Computed values

formula & space group & case & functional & calculated energy gap [eV] \\
\hline
ReW$_2$Ni$_{12}$ & I4/m & - & HSE06 hybrid DFT & 0.0 \\
Y$_4$N$_2$Te$_3$(010) slab & C2/m & 8.1 Å thick & r2SCAN meta-GGA & 1.6 \\
Rb$_2$PdO$_2$ & Immm & - & HSE06 hybrid DFT & 3.1 \\
Ag$_5$Cu(010) slab & Amm2 & 5.6 Å thick & HSE06 hybrid DFT & 0.0 \\
CaLa2Pd & - & (100) film, about 11 Å thick (on the ordered crystal's own axes), with Sr for the outermost Ca & HSE06 hybrid DFT & 0.0 \\
Gd$_2$B$_3$C$_2$(010) slab & Cmmm & 13.6 Å thick & HSE06 hybrid DFT & 0.0 \\
RbGaF$_3$ & P-1 & - & HSE06 hybrid DFT & 6.3 \\
GeSeTe & I2$_1$2$_1$2$_1$ & - & evGW0@PBEsol & 0.9 \\